DFT results

According to HSE06, InGa5Al2O12 [P1] has an average nearest-neighbor distance around Ga (CN = 6) of 2.022 Å.

According to HSE06, monoclinic Sc2InAl2GaN6 [#6] has an average nearest-neighbor distance around Ga (CN = 6) of 2.120 Å and an average nearest-neighbor distance around Al (CN = 6) of 2.111 Å.